First-principles data

| Compound | System | Method | Remark | Result |
|---|---|---|---|---|
| bare β-Si3N4(0001) | C atom (bonded to 3 H and N; C-N 1.49 Å; one of 6 alike) of intact adsorbed Ti(NMe2)4, coverage 0.67 per nm² | HSE06 ΔSCF on r2SCAN+rVV10 geometries | not checked against measurements; the surface is metastable, as it has a lower form; at best metastable, as a reacted form is lower | core-level C 1s binding-energy shift (relative to C bonded to 3 H and N in gaseous Ti(NMe2)4, a mean over 8 such atoms) 0.54 eV |
| (101) surface of α-cristobalite SiO2 with a single-silanol density of 4.9 nm⁻² | C atom (in C7H9MgO3; bonded to H and 2 C; C-C 1.37 to 1.50 Å) of the adsorbed product of the step O-Mg(EtCp)* + O3 → O-Mg(EtCpO3)* (earlier: Mg(EtCp)2 binds at O-H and loses EtCp as EtCpH), coverage 0.61 per nm² | HSE06 ΔSCF on r2SCAN+rVV10 geometries | not checked against measurements; the product may have lower forms | core-level C 1s binding-energy shift (relative to C bonded to H, 2 C and Mg in gaseous Mg(EtCp)2, C-C 1.42 Å, C-Mg 2.32 Å) -0.66 eV |
| bare (110)-oriented tantalum surface | C atom (in C5MoO5; bonded to O and Mo, and to 3 Ta of the surface; one of 3 alike) of the adsorbed product of the step Mo(CO)6 → Mo(CO)5* + CO*, coverage 0.81 per nm² | RPBE ΔSCF on r2SCAN+rVV10 geometries | not checked against measurements; the product may have lower forms | core-level C 1s binding-energy shift (relative to C bonded to O and Mo in gaseous hexacarbonylmolybdenum, after adding the adsorbate-free surface's work function) -3.98 eV |
| gaseous isobutene | C atom (bonded to 3 C), isolated molecule | all-electron r2SCAN ΔSCF on r2SCAN+rVV10 geometries | - | core-level C 1s binding-energy shift (relative to C bonded to 4 H in gaseous CH4) -0.12 eV |
| bare Si(111) reconstructed 2×2 with adatoms and rest atoms | C atom (in CO; bonded to O, and to 2 Si of the surface) of reacted CO (inserted into a surface Si-Si bond), coverage 0.65 per nm² | HSE06 ΔSCF on r2SCAN+rVV10 geometries | not checked against measurements; the real surface's full reconstruction is left out; other products may be lower; less sure, as electrons probably drifted into a level that the hole pulls down | core-level C 1s binding-energy shift (relative to C bonded to O in gaseous CO) -5.90 eV |
| bare In0.5Ga0.5As(110) | C atom (bonded to H, O and 2 C) of intact adsorbed iPrOH, coverage 0.69 per nm² | r2SCAN ΔSCF on r2SCAN+rVV10 geometries | not checked against measurements; the alloy is an ordered stand-in | core-level C 1s binding-energy shift (relative to C bonded to H, O and 2 C in gaseous iPrOH) -0.39 eV; initial-state part of the C 1s shift (relative to C bonded to H, O and 2 C in gaseous iPrOH) 1.33 eV; final-state (screening) part of the C 1s shift (relative to C bonded to H, O and 2 C in gaseous iPrOH) -1.72 eV |
| bare (111)-oriented rhodium surface | C atom (in a molecule with no bond to the surface; bonded to 2 H, C and Ga; one of 3 alike) of intact adsorbed GaEt3, coverage 1.01 per nm² | PBEsol ΔSCF on r2SCAN+rVV10 geometries | not checked against measurements; at best metastable, as a reacted form is lower; a charge-transfer final state, so the main line may lie higher | core-level C 1s binding-energy shift (relative to C bonded to 2 H, C and Ga in gaseous GaEt3, after adding the adsorbate-free surface's work function) -0.73 eV |
| (001) facet of monoclinic-phase HfO2, fluorinated to 7.6 bridging F per nm² | C atom (bonded to 3 F and C; C-F 1.33 to 1.37 Å, C-C 1.52 Å) of intact adsorbed hexafluoroacetylacetone (enol), coverage 0.95 per nm² | PBEsol ΔSCF on r2SCAN+rVV10 geometries | not checked against measurements; one of several forms of this termination; the surface is metastable, as it has a lower form; at best metastable, as a reacted form is lower | core-level C 1s binding-energy shift (relative to C bonded to 3 F and C in gaseous Hhfac, 1.32, 1.34, 1.35 and 1.54 Å from its heavy neighbours) -1.15 eV |
| 4H-SiC | Mg_Si-Ti_Si, 4H polytype, charge -2, on the Si site with 4 C at 1.88 to 1.89 Å, atom: C with 2 Si at 1.80 to 1.81 Å, 1 Ti at 1.91 Å and 1 Mg at 2.09 Å, 1.9 Å from the defect | r2SCAN ΔSCF | such values missed their lab check | core-level C 1s binding-energy shift (relative to the same site in the perfect crystal) -2.20 eV; core-level C 1s binding-energy shift (relative to the mean over C's sites in the perfect crystal) -2.22 eV; initial-state part of the C 1s shift (relative to the same site in the perfect crystal) -1.95 eV; final-state (screening) part of the C 1s shift (relative to the same site in the perfect crystal) -0.25 eV |
| AlN(0001), with NH2 on three in four of the top Al atoms and NH3 on the rest | C atom (in CO2; bonded to 2 O, and to N of the surface) of reacted CO2 (turned into CH2NO2 (with NH2 from the slab, on Al)), coverage 1.00 per nm² | r2SCAN ΔSCF on r2SCAN+rVV10 geometries | not checked against measurements; the slab has an unscreened polarization field; other products may be lower; less sure, as electrons probably drifted into a level that the hole pulls down | core-level C 1s binding-energy shift (relative to C bonded to 2 O in gaseous CO2) -4.17 eV; final-state (screening) part of the C 1s shift (relative to C bonded to 2 O in gaseous CO2) -2.71 eV |
| amorphous Al2O3 bearing 7.2 OH groups per square nanometer | C atom (bonded to 3 H and C; one of 12 alike) of intact adsorbed Hf(OtBu)4, coverage 0.45 per nm² | r2SCAN ΔSCF on r2SCAN+rVV10 geometries | not checked against measurements; one small patch, and a learned potential made the glass; the surface is metastable, as it has a lower form; partly dissociated, with a bond stretched by over 18%; a bond of the surface opens | core-level C 1s binding-energy shift (relative to C bonded to 3 H and C in gaseous Hf(OtBu)4) -0.52 eV; initial-state part of the C 1s shift (relative to C bonded to 3 H and C in gaseous Hf(OtBu)4) 0.28 eV; final-state (screening) part of the C 1s shift (relative to C bonded to 3 H and C in gaseous Hf(OtBu)4) -0.80 eV |
| clean NiSi(010) slab (Miller indices referred to the Pnma cell with b shortest) | C atom (bonded to H and 2 C, and to Ni of the surface; one of 2 alike) of adsorbed MgCp2 (with a ligand detached from its metal), coverage 0.89 per nm² | PBEsol ΔSCF on r2SCAN+rVV10 geometries | not checked against measurements; the thin slab distorts; the surface is metastable, as it has a lower form; partly dissociated, with a bond stretched by over 18%; at best metastable, as a reacted form is lower | core-level C 1s binding-energy shift (relative to C bonded to H, 2 C and Mg in gaseous MgCp2, after adding the adsorbate-free surface's work function) -1.05 eV |